DFT results

orthorhombic CaZnO2 [Pnma] was studied in PBEsol (remark: doubtful), where its hole mass (harmonic mean over directions) equals 1.282 m_e.